formula	symmetry	system	theory	remark	result
Ag2SbTe2Se	Cm	neutral V(Se), relative to the pure elements, supercell of 36 atoms	PBEsol	-	energy of formation 0.61 eV
K2CdAsH	P21/m	neutral H vacancy, 30-atom cell, from the pure elements	r²SCAN	-	energy of formation 0.80 eV
InGa5Se2S4	Cm	2D sheet, 2 monolayers	HSE12	doubtful	conduction band minimum below the vacuum level 3.91 eV
ZnInGa	-	(001) slab, thickness ≈ 12 Å, indices referred to the ordered cell	HSE03	-	calculated VBM–CBM gap 0.00 eV
Ti4CoZn3	P4/mmm	-	PET-OMat-S (machine-learned potential)	-	ΔEf -0.24 eV/atom
MgVO3	Cmcm	-	DD-r2SCANH	-	calculated occupied-unoccupied gap 5.621 eV; maximum local spin moment 0.814 μ_B
CoPdNi3	R3m	(11-20) surface, 3.8 Å film	PBEsol	-	WF 4.65 eV
La4Pt2Pd2AsP3	Imm2	-	r²SCAN	-	ΔEf -1.49 eV/atom
MnFe3Ni	Fmm2	-	r²SCAN	-	calculated VBM–CBM gap 0.00 eV
TiPt9Pd2	P4/mmm	-	PBEsol	-	mean density of states in a window of roughly ±0.4 eV centred on EF 1.124 states/eV per atom
Y5ScSiSe3S2	Cm	-	r²SCAN	-	mean density of states in a window of roughly ±0.4 eV centred on EF 0.380 states/eV per atom
D019 Ti3Sn	-	Mn(Sn), dopant: Mn, 16.7%	PBEsol+DMFT	-	max. long-lived d moment (PM state) 3.259 μ_B; highest instantaneous on-site magnetic moment of the d electrons 3.497 μ_B
Ba2Bi2O2Se3	C2/m	Ge(Bi), substitution level 1/6	BEEF-vdW	-	calculated largest Eg near the Fermi energy 1.188 eV; calculated occupied-unoccupied gap 0.000 eV
Hf4C3O	Cmmm	Si(C) (site 1 of 2), substitution level 1/12	r²SCAN	doubtful	energy of substitution 4.44 eV
La3Pd2Sn4	C2/m	(010) surface, 9.4 Å film	PBEsol	-	WF 3.69 eV
Ti2Co2Cu2GaAl	P-4m2	neutral Ti vacancy (site 2 of 2), 32-atom cell	r2SCAN+SOC	-	mean density of states in a window of roughly ±0.4 eV centred on EF 0.720 states/eV per atom